Calculated properties

We ran MACE-MPA-0 (machine-learned potential) on tellurium trioxide (TeO$_{3}$) (R$\bar{3}$c, No. 167) (uniaxial [0001] strain of +2%) and found that its E$_{strained}$ − E$_{unstrained}$ is 2.456 meV/atom and its uniaxial normal stress (compression negative) is 3.307 GPa.
When Ge$_{9}$Si (I$\bar{4}$m2, No. 119) (uniaxial [110] strain of +1.6%) is calculated with DFT-r2SCAN, the E$_{strained}$ − E$_{unstrained}$ is 1.947 meV/atom and the uniaxial normal stress (compression negative) is 1.746 GPa.
We ran DFT-r2SCAN on paraelectric barium aluminate (uniaxial [1$\bar{1}$00] strain of +1.5%) and found that its E$_{strained}$ − E$_{unstrained}$ is 1.164 meV/atom and its uniaxial normal stress (compression negative) is 1.658 GPa.
When GaAlP2 (P3m1) (+1% uniaxial strain along [11-20]) is calculated with GFN1-xTB (tight binding), the E$_{strained}$ − E$_{unstrained}$ is 0.666 meV/atom and the uniaxial normal stress (compression negative) is 0.991 GPa.
When Li2NaInCl6 (R3) (-2.4% biaxial strain in the (10-10) plane) is calculated with DFT-PBEsol, the E$_{strained}$ − E$_{unstrained}$ is 3.653 meV/atom and the mean in-plane stress (negative in compression) is -1.148 GPa.
When Be2SnGeP4 (I-4) (-1% biaxial strain in the (001) plane) is calculated with DFT-PBEsol, the E$_{strained}$ − E$_{unstrained}$ is 1.786 meV/atom and the mean in-plane stress (negative in compression) is -1.578 GPa.
When stannite Cu$_{2}$HgSiTe$_{4}$ (I$\bar{4}$2m, No. 121) (+3% equibiaxial strain in (110), other strain components zero) is calculated with DFT-PBEsol, the E$_{strained}$ − E$_{unstrained}$ is 18.27 meV/atom and the mean in-plane stress (negative in compression) is 3.351 GPa.
When Sn2GeSi5 (P3m1) (+0.8% biaxial strain in the (0001) plane) is calculated with DFT-HSE06, the E$_{strained}$ − E$_{unstrained}$ is 1.699 meV/atom and the mean in-plane stress (negative in compression) is 1.393 GPa.
When K2HfH6 (P-62m) (+1.5% biaxial strain in the (0001) plane) is calculated with PET-MAD-S 1.6 (machine-learned potential), the E$_{strained}$ − E$_{unstrained}$ is 1.584 meV/atom and the mean in-plane stress (negative in compression) is 1.337 GPa.
We ran MACE-MPA-0 (machine-learned potential) on LiSe$_{2}$Zr (P$\bar{3}$m1, No. 164) (uniaxial [0001] strain of +0.75%) and found that its E$_{strained}$ − E$_{unstrained}$ is 0.331 meV/atom and its uniaxial normal stress (compression negative) is 0.702 GPa.
We ran DFT-PBEsol on H4PbNCl3 (R3, rhombohedral) (+3.38% shear, axes [1-100] and [0001]) and found that its E$_{strained}$ − E$_{unstrained}$ is 0.651 meV/atom and its stress in shear is 0.325 GPa.
When AsCdSbSr$_{2}$ (Cmc2$_{1}$, No. 36) (biaxial ε$_{∥}$ = +0.5%, (010) plane) is calculated with DFT-PBEsol, the E$_{strained}$ − E$_{unstrained}$ is 0.381 meV/atom and the mean in-plane stress (negative in compression) is 0.401 GPa.